Sc4Au3In (R-3m), +2% biaxial strain in the (10-10) plane by r²SCAN -> perpendicular strain ε⊥ along the (10-10) normal -1.839 %
Cd2Hg2ZnSe5 (R3m, #160), +2.4% (10-10) biaxial strain by r²SCAN -> perpendicular strain ε⊥ along the (10-10) normal -2.583 %
delafossite CuAlO2 (R-3m), +1.5% biaxial strain in the (10-10) plane by r²SCAN -> perpendicular strain ε⊥ along the (10-10) normal -0.774 %